DFT results

Compound  Symmetry  Case  Method  IP [eV]
Ta2O5  Pmmn  (010) surface, ending in O over TaO, from the bulk band edges  r2SCAN  7.19